Within AM05, Mg$_3$Zn$_3$S$_2$Se$_2$Te$_2$ in #1 (remark: doubtful: it includes the strain energy of another functional's geometry) is found to have an energy of mixing from Zn3SSeTe and Mg3SSeTe in the Cm structure of 21.41 meV/atom.